Simulation summary

the gas-phase protolysis Cu(hfac)(vtms) + CH3OH → Cu(CH3O)(vtms) + Hhfac, Hhfac: hexafluoroacetylacetone (enol), hfac: hexafluoroacetylacetonate, vtms: vinyltrimethylsilane, SiC5H12 by ωB97X-D3(BJ) => Cu-O distance (reacting bond in the first reactant) 1.97 Å, Cu-O Mayer bond order (reacting bond in the first reactant) 0.84, Hirshfeld charge on the Cu in the first reactant 0.46 e, H-O distance (reacting bond in the second reactant) 0.96 Å, H-O Mayer bond order (reacting bond in the second reactant) 0.98